Calculated properties

Ba2SiSe5 in Cm, no. 8 by PBEsol (remark: doubtful) -> mean electronic dielectric constant ε_∞ 6.733, long-wavelength index of refraction (isotropic average) 2.595
Nb2LiKO6 in R3, no. 146 by PBEsol -> mean electronic dielectric constant ε_∞ 5.242, long-wavelength index of refraction (isotropic average) 2.289, optical anisotropy Δn (n_e − n_o) -0.107
Al2AsSb in Pmn21 by PBEsol (remark: doubtful) -> mean electronic dielectric constant ε_∞ 11.19, lattice thermal conductivity at 300 K, averaged over x, y and z 23.32 W/m·K, average lattice thermal conductivity of the isotopically pure crystal at 300 K 23.61 W/m·K, long-wavelength index of refraction (isotropic average) 3.345
MgS2 in Pa-3 by r2SCAN+D3(BJ)-ATM -> mean electronic dielectric constant ε_∞ 5.180, long-wavelength index of refraction (isotropic average) 2.276, optical anisotropy Δn (n_e − n_o) 0.000
AuRbCsCl in R3m, no. 160 by r2SCAN -> mean electronic dielectric constant ε_∞ 2.942, long-wavelength index of refraction (isotropic average) 1.715, optical anisotropy Δn (n_e − n_o) -0.046
Be2MgSeS2 in Cc, no. 9 by PBEsol -> mean electronic dielectric constant ε_∞ 5.255, long-wavelength index of refraction (isotropic average) 2.292
Ca3SbBr3 in Pm-3m, no. 221 by r2SCAN -> mean electronic dielectric constant ε_∞ 4.562, long-wavelength index of refraction (isotropic average) 2.136, optical anisotropy Δn (n_e − n_o) 0.000
Rb4K2Au4BrCl in Imm2 by PBEsol (remark: doubtful) -> mean electronic dielectric constant ε_∞ 4.990, long-wavelength index of refraction (isotropic average) 2.234
Na2PbHgCl6 in R3 by LDA -> mean electronic dielectric constant ε_∞ 3.932, long-wavelength index of refraction (isotropic average) 1.983, optical anisotropy Δn (n_e − n_o) 0.014
Pt2RbCsFr2H4 in Amm2, no. 38 by PBEsol (remark: doubtful) -> mean electronic dielectric constant ε_∞ 5.458, long-wavelength index of refraction (isotropic average) 2.336
K4SiGeAs4 in I222 by PBEsol (remark: doubtful) -> mean electronic dielectric constant ε_∞ 6.933, long-wavelength index of refraction (isotropic average) 2.633
Ag2BiGaSe4 in I-4 by EV93 -> mean electronic dielectric constant ε_∞ 8.144, long-wavelength index of refraction (isotropic average) 2.854
CdBe3S2Se2 in R3m, no. 160 by PBEsol (remark: doubtful) -> mean electronic dielectric constant ε_∞ 6.322, long-wavelength index of refraction (isotropic average) 2.514
Si2S3O in C2, no. 5 by r2SCAN+D3(BJ) -> mean electronic dielectric constant ε_∞ 4.099, long-wavelength index of refraction (isotropic average) 2.025
SrHN in Cmcm, no. 63 by r2SCAN -> mean electronic dielectric constant ε_∞ 3.989, long-wavelength index of refraction (isotropic average) 1.997
MgRbH2Cl in P4/mmm, no. 123 by PBEsol+D3(BJ)-ATM -> mean electronic dielectric constant ε_∞ 3.537, long-wavelength index of refraction (isotropic average) 1.881, optical anisotropy Δn (n_e − n_o) -0.042